Calculated properties

Crystal  Space group  Case  Functional  Remark  Result
FeCo₄Ni₈  No. 12  -  r²SCAN  -  largest atom-resolved magnetic moment 3.02 Bohr magnetons; magnetisation μ0M 1.33 T; absolute value of the spin polarization at EF 67 %; magnetic energy difference ΔE = E_other − EFM (lowest-energy other order) 60 meV per magnetic atom
Sr4Ta3O10  I4/mmm  (001) surface  RPBE  -  RPBE adsorption energy of H -0.57 eV
Li₃HoP₂  No. 164  -  HSE06  4f levels left out  calculated minimum direct band gap 1.82 eV; calculated Eg^SOC 0.75 eV
Ca₆HfO₈  No. 225  -  r²SCAN  -  ρ_calc 4.21 g/cm^3; decomposition energy (negative if stable) 12 meV/atom; energy of cohesion 6.13 eV per atom
In4SnS4  Pa-3  -  HSE06  -  average volume per atom 27.7 Å³ per atom
DyZnAsO  No. 129  -  HSE06  4f levels left out  calculated minimum direct band gap 1.76 eV; calculated Eg^SOC 1.65 eV
PtSe  P42/mmc  -  r²SCANh  -  calculated minimum direct band gap 1.09 eV; ρ_calc 10.58 g/cm^3; decomposition energy (negative if stable) -25 meV/atom
Li₂CuO₂  No. 71  -  r²SCAN  -  elongation ratio of the Wulff shape 1.14; flatness of the Wulff construction 1.39; dominant facet family's share of the equilibrium crystal shape (ECS) area 52 %; weighted surface energy of the Wulff shape 0.735 J m⁻²; energy of formation for a particle 5 nanometres in size -1.491 eV per atom; Wulff crystal sphericity 0.83